First-principles data

| formula | case | functional | remark | strontium 3d5/2 ionisation energy referred to the vacuum level and calibrated against one measured line [eV] |
|---|---|---|---|---|
| gaseous bis(cyclopentadienyl)strontium (SrCp2) | Sr atom (bonded to 10 C), isolated molecular species | PBEsol ΔSCF on r²SCAN+rVV10 geometries | its lab check passed, but lacked some of these elements; its calibration, in a metal, may not carry over | 139.71 |